Calculated properties

## rhombohedral perovskite LaCuO3
PBEsol+DMFT results
largest lasting moment of a d shell in the paramagnet: 0.102 μB
largest instantaneous moment of a d shell: 0.942 μB